Calculated properties

When ordered Ga₀.₅Al₀.₅Sb (#160) (+2.4% (0001) biaxial strain) is calculated with DFT-LDA, the calculated band gap is 0.00 eV.